Computed values

DFT (r2SCAN) run on ZrNbV4 (F-43m), Sc substituting for Zr, 1 in 4 finished: ΔE_sub = 0.83 eV